Calculated properties

| crystal | space group | theory | result |
|---|---|---|---|
| C2H10AlN | P21/c | r2SCAN+rVV10 | electron effective mass 1.50 m₀ |
| Rh2InGa2 | P4/mbm | r2SCAN meta-GGA | V/N 15.7 Å³/atom |
| C₃₀H₂₂Cl₄CuN₈O₄ | P-1, triclinic | r2SCAN+rVV10 | shear modulus G 7.8 GPa; elastic modulus 19.9 GPa; ν 0.27; crystallographic density Dx 1.76 g/cm^3; bulk modulus 12.5 GPa; universal anisotropy 4.4 |
| rubidium mercury selenide (Rb₂Hg₃Se₄) | Ibam, orthorhombic | r2SCAN+rVV10 | ΔE(VB1–VB2) 0.00 eV |